Within PBEsol, ordered Hf0.75Zr0.25C [P4/mmm, no. 123] (on the lattice of Hf3TiC4) is found to have a mean distance to the nearest neighbour of 2.259 Å and a mean distance from the Zr site to its 6 nearest neighbours of 2.275 Å.